Calculated properties

Q: What does r2SCAN meta-GGA give for tetragonal γ-LiAlO2?
A: The incompressibility is 101 GPa.

Task: estimate the r2SCAN meta-GGA result for the (113) surface of Ti3AlGeSi4 [Cmc21].
Answer: surface energy σ 1.70 J/m2

Q: What does r2SCAN meta-GGA give for tetragonal Na7Li [No. 123]?
A: The formation enthalpy is 0.01 eV/atom.

Q: What does r²SCAN+U give for monoclinic WMoO6 [No. 4]?
A: The volume is 13.2 Å³ per atom.

Task: estimate the r2SCAN meta-GGA result for the (10-1) surface of AgCuZnSiS4 [P21/c].
Answer: surface energy σ 0.36 J/m2

Q: What does the study of a defect (r²SCAN, against HSE06's band edges) give for P on S's site in SrCuZnGaS4 [Cc]?
A: The ΔHf of the defect at EF = E_VBM + Eg/2 in its most favorable growth limit is 1.16 eV.

Q: What does r2SCAN meta-GGA give for tetragonal NaTi3ReRu2AlBi [No. 119]?
A: The incompressibility is 81 GPa.

Task: estimate the r2SCAN meta-GGA result for Pb5Hf4ZrO15 [R3m].
Answer: high-frequency dielectric constant ε∞ 5.33, frequency of the lowest-lying optic mode at the zone centre 30 1/cm and highest Γ-point phonon frequency including LO–TO splitting 804 1/cm